First-principles data

formula & space group & system & functional & remark & result \\
\hline
MoN & Pnma & Ar bound to the Mo vacancy, Ar coordinated by 6 N and 8 Mo & r2SCAN meta-GGA & - & Bader charge of Ar -0.10 e; Bader volume of Ar 13.5 Å³ \\
single Ar atom inserted into amorphous Ti$_{35}$Si$_{22}$N$_{43}$ & - & in one cell, at the most stable site, with nearby atoms Ti 2.62, N 2.65, Si 2.72, N 2.75, N 2.77, Ti 2.99, Ti 3.00, N 3.01, Ti 3.10, Ti 3.26 Å away & r2SCAN meta-GGA & a most stable site has a host atom moved to another place, and a lower one may have been missed; a learned potential made the glass & Bader charge of Ar -0.09 e; rough partial volume of Ar 13.5 Å³; change in the cell's magnetic moment on adding Ar -2.04 μB; largest displacement of a host atom (one of Si) 2.26 Å \\
Ga$_{2}$O$_{3}$ with an amorphous structure & - & one Ar atom, static structure, most stable location in one simulation box, center-to-nearest-atom distance in undisturbed glass: 2.38 Å, shortest contact: Ar···O 2.64 Å & r2SCAN+rVV10 & a learned potential made the glass & Bader charge of Ar -0.02 e; largest displacement of an atom of the glass 0.45 Å; strain energy of the glass 0.28 eV \\
TaN & P-6m2 & Ar bound to the Ta vacancy, Ar coordinated by 6 N and 8 Ta & r2SCAN meta-GGA & - & Bader charge of Ar -0.14 e; Bader volume of Ar 13.7 Å³ \\
InGaZnO$_{4}$ with an amorphous structure & - & one Ar atom, static structure, most stable location in one simulation box, center-to-nearest-atom distance in undisturbed glass: 2.09 Å, shortest contact: Ar···Zn 2.49 Å & r2SCAN+rVV10 & a learned potential made the glass; bonds of the glass change & Bader charge of Ar -0.02 e; largest displacement of an atom of the glass 0.92 Å; strain energy of the glass 0.58 eV \\